| crystal | system | functional | remark | result |
|---|---|---|---|---|
| hydroxylated (001) face of monoclinic-phase HfO₂ bearing 7.6 bridging OH groups per square nanometer | Hf atom (bonded to 3 N and 2 C, and to 2 O of the surface) of intact adsorbed HfCp(NMe2)3, coverage = 0.95/nm2 | HSE06 ΔSCF on r²SCAN+rVV10 geometries | its lab check passed, but had no case like this; partly dissociated, with a bond stretched by over 18%; at best metastable, as a reacted form is lower; less sure for a transition metal in a compound | ΔBE(Hf 4f7/2) vs. the substrate peak -0.67 eV |
| bare α-quartz SiO2(0001), closed by siloxane bridges | etch step (*O)4Si + HF(g) → (*O)3SiF + *OH (HF breaking the Si-O back bond), 1.44 nm² cell | rev-vdW-DF2//r²SCAN+rVV10 | not checked against measurements | E_rxn at the lowest-energy site found, separated reactants → product -1.04 eV |